Simulation summary

SrGaAlSe4 [P4/nbm, #125] | r²SCAN+rVV10 | Sr root mean square displacement (1D RMSD) at 0 K 0.048 Å | Ga root mean square displacement (1D RMSD) at 0 K 0.044 Å | Al root mean square displacement (1D RMSD) at 0 K 0.052 Å | Se root mean square displacement (1D RMSD) at 0 K 0.044 Å
Tl6SBr4 [P4/mnc] | r²SCAN+rVV10 | Tl root mean square displacement (1D RMSD) at 0 K 0.047 Å | S root mean square displacement (1D RMSD) at 0 K 0.058 Å | Br root mean square displacement (1D RMSD) at 0 K 0.057 Å
Sr6YFe(BO3)6 [R-3, #148] | r²SCAN+U | Sr root mean square displacement (1D RMSD) at 0 K 0.041 Å | Y root mean square displacement (1D RMSD) at 0 K 0.036 Å | Fe root mean square displacement (1D RMSD) at 0 K 0.039 Å | B root mean square displacement (1D RMSD) at 0 K 0.052 Å | O root mean square displacement (1D RMSD) at 0 K 0.059 Å
Sr2NCl [R-3m, #166] | r2SCAN meta-GGA | Sr root mean square displacement (1D RMSD) at 0 K 0.041 Å | N root mean square displacement (1D RMSD) at 0 K 0.064 Å | Cl root mean square displacement (1D RMSD) at 0 K 0.060 Å
LaY3V4O16 [C222, #21] | r2SCAN meta-GGA | La root mean square displacement (1D RMSD) at 0 K 0.032 Å | Y root mean square displacement (1D RMSD) at 0 K 0.036 Å | V root mean square displacement (1D RMSD) at 0 K 0.037 Å | O root mean square displacement (1D RMSD) at 0 K 0.061 Å
Bi2Mo3O12 [P21/c] | r2SCAN meta-GGA | Bi root mean square displacement (1D RMSD) at 0 K 0.033 Å | Mo root mean square displacement (1D RMSD) at 0 K 0.037 Å | O root mean square displacement (1D RMSD) at 0 K 0.063 Å
SnSO4 [Pnma] | r²SCAN+rVV10 | Sn root mean square displacement (1D RMSD) at 0 K 0.045 Å | S root mean square displacement (1D RMSD) at 0 K 0.046 Å | O root mean square displacement (1D RMSD) at 0 K 0.068 Å
Cs2PtI6 [Fm-3m, #225] | r²SCAN+rVV10 | Cs root mean square displacement (1D RMSD) at 0 K 0.052 Å | Pt root mean square displacement (1D RMSD) at 0 K 0.034 Å | I root mean square displacement (1D RMSD) at 0 K 0.048 Å
YCuZnP2 [P3m1, #156] | r2SCAN meta-GGA | Y root mean square displacement (1D RMSD) at 0 K 0.038 Å | Cu root mean square displacement (1D RMSD) at 0 K 0.050 Å | Zn root mean square displacement (1D RMSD) at 0 K 0.046 Å | P root mean square displacement (1D RMSD) at 0 K 0.047 Å
Ag4(SO4)Te [P213, #198] | r2SCAN meta-GGA | Ag root mean square displacement (1D RMSD) at 0 K 0.050 Å | Te root mean square displacement (1D RMSD) at 0 K 0.041 Å | S root mean square displacement (1D RMSD) at 0 K 0.047 Å | O root mean square displacement (1D RMSD) at 0 K 0.071 Å
Ni2GaSe2S [Cc, #9] | r2SCAN meta-GGA | Ni root mean square displacement (1D RMSD) at 0 K 0.049 Å | Ga root mean square displacement (1D RMSD) at 0 K 0.044 Å | Se root mean square displacement (1D RMSD) at 0 K 0.041 Å | S root mean square displacement (1D RMSD) at 0 K 0.050 Å
Na3GaF6 [P21/c] | r2SCAN meta-GGA | Na root mean square displacement (1D RMSD) at 0 K 0.067 Å | Ga root mean square displacement (1D RMSD) at 0 K 0.039 Å | F root mean square displacement (1D RMSD) at 0 K 0.067 Å
MgSO4 [Pnma, #62] | r2SCAN meta-GGA | Mg root mean square displacement (1D RMSD) at 0 K 0.053 Å | S root mean square displacement (1D RMSD) at 0 K 0.041 Å | O root mean square displacement (1D RMSD) at 0 K 0.059 Å
LaHfSbO6 [P312, #149] | r2SCAN meta-GGA | La root mean square displacement (1D RMSD) at 0 K 0.035 Å | Hf root mean square displacement (1D RMSD) at 0 K 0.030 Å | Sb root mean square displacement (1D RMSD) at 0 K 0.030 Å | O root mean square displacement (1D RMSD) at 0 K 0.056 Å
Al3CrO6 [Pc, #7] | r²SCAN+U | Al root mean square displacement (1D RMSD) at 0 K 0.042 Å | Cr root mean square displacement (1D RMSD) at 0 K 0.033 Å | O root mean square displacement (1D RMSD) at 0 K 0.048 Å
LiNiAsO4 [Pnma] | r²SCAN+U | Li root mean square displacement (1D RMSD) at 0 K 0.094 Å | Ni root mean square displacement (1D RMSD) at 0 K 0.040 Å | As root mean square displacement (1D RMSD) at 0 K 0.034 Å | O root mean square displacement (1D RMSD) at 0 K 0.056 Å
CaNi2Si2 [I4/mmm, #139] | r2SCAN meta-GGA | Ca root mean square displacement (1D RMSD) at 0 K 0.047 Å | Ni root mean square displacement (1D RMSD) at 0 K 0.043 Å | Si root mean square displacement (1D RMSD) at 0 K 0.049 Å
K2AgAuTe2 [P-6m2, #187] | r²SCAN+rVV10 | K root mean square displacement (1D RMSD) at 0 K 0.065 Å | Ag root mean square displacement (1D RMSD) at 0 K 0.049 Å | Au root mean square displacement (1D RMSD) at 0 K 0.042 Å | Te root mean square displacement (1D RMSD) at 0 K 0.043 Å
Ta4Ni2N [Fd-3m, #227] | r2SCAN meta-GGA | Ta root mean square displacement (1D RMSD) at 0 K 0.027 Å | Ni root mean square displacement (1D RMSD) at 0 K 0.039 Å | N root mean square displacement (1D RMSD) at 0 K 0.048 Å
AgGaGeSe4 [I-4, #82] | r²SCAN+rVV10 | Ag root mean square displacement (1D RMSD) at 0 K 0.051 Å | Ga root mean square displacement (1D RMSD) at 0 K 0.046 Å | Ge root mean square displacement (1D RMSD) at 0 K 0.042 Å | Se root mean square displacement (1D RMSD) at 0 K 0.045 Å
DyCrTeO6 [P-31c, #163] | r²SCAN+U | Dy root mean square displacement (1D RMSD) at 0 K 0.031 Å | Cr root mean square displacement (1D RMSD) at 0 K 0.036 Å | Te root mean square displacement (1D RMSD) at 0 K 0.028 Å | O root mean square displacement (1D RMSD) at 0 K 0.053 Å
CdP2 [Pna21, #33] | r2SCAN meta-GGA | Cd root mean square displacement (1D RMSD) at 0 K 0.044 Å | P root mean square displacement (1D RMSD) at 0 K 0.050 Å
RbErZnTe3 [Cmcm, #63] | r²SCAN+rVV10 | Rb root mean square displacement (1D RMSD) at 0 K 0.057 Å | Er root mean square displacement (1D RMSD) at 0 K 0.038 Å | Zn root mean square displacement (1D RMSD) at 0 K 0.051 Å | Te root mean square displacement (1D RMSD) at 0 K 0.041 Å
buetschliite-type K2Mn(SeO3)2 | r²SCAN+U | K root mean square displacement (1D RMSD) at 0 K 0.064 Å | Mn root mean square displacement (1D RMSD) at 0 K 0.046 Å | Se root mean square displacement (1D RMSD) at 0 K 0.041 Å | O root mean square displacement (1D RMSD) at 0 K 0.068 Å
Al3O3N [R-3m, #166] | r2SCAN meta-GGA | Al root mean square displacement (1D RMSD) at 0 K 0.042 Å | O root mean square displacement (1D RMSD) at 0 K 0.048 Å | N root mean square displacement (1D RMSD) at 0 K 0.046 Å
SrZnOS [Cmc21, #36] | r2SCAN meta-GGA | Sr root mean square displacement (1D RMSD) at 0 K 0.043 Å | Zn root mean square displacement (1D RMSD) at 0 K 0.045 Å | O root mean square displacement (1D RMSD) at 0 K 0.058 Å | S root mean square displacement (1D RMSD) at 0 K 0.052 Å
orthorhombic MnFeP | r2SCAN meta-GGA | Mn root mean square displacement (1D RMSD) at 0 K 0.042 Å | Fe root mean square displacement (1D RMSD) at 0 K 0.036 Å | P root mean square displacement (1D RMSD) at 0 K 0.042 Å
ordered Sr0.5Ca0.5Te [P4/mmm, #123] | r²SCAN+rVV10 | Sr root mean square displacement (1D RMSD) at 0 K 0.044 Å | Ca root mean square displacement (1D RMSD) at 0 K 0.058 Å | Te root mean square displacement (1D RMSD) at 0 K 0.041 Å
La2Pd2O5 [P42/m, #84] | r2SCAN meta-GGA | La root mean square displacement (1D RMSD) at 0 K 0.032 Å | Pd root mean square displacement (1D RMSD) at 0 K 0.032 Å | O root mean square displacement (1D RMSD) at 0 K 0.054 Å
celsian (BaAl2Si2O8) | r2SCAN meta-GGA | Ba root mean square displacement (1D RMSD) at 0 K 0.040 Å | Al root mean square displacement (1D RMSD) at 0 K 0.044 Å | Si root mean square displacement (1D RMSD) at 0 K 0.042 Å | O root mean square displacement (1D RMSD) at 0 K 0.061 Å
NASICON-type NaZr2(PO4)3 | r2SCAN meta-GGA | Na root mean square displacement (1D RMSD) at 0 K 0.082 Å | Zr root mean square displacement (1D RMSD) at 0 K 0.034 Å | P root mean square displacement (1D RMSD) at 0 K 0.040 Å | O root mean square displacement (1D RMSD) at 0 K 0.063 Å
Sr6Ga2RuO12 [C2/m, #12] | r2SCAN meta-GGA | Sr root mean square displacement (1D RMSD) at 0 K 0.040 Å | Ga root mean square displacement (1D RMSD) at 0 K 0.035 Å | Ru root mean square displacement (1D RMSD) at 0 K 0.030 Å | O root mean square displacement (1D RMSD) at 0 K 0.060 Å